Computed values

GeN4SiZn2 (Pc, monoclinic) | r²SCAN | orientationally averaged effective hole mass (harmonic average) 1.054 mₑ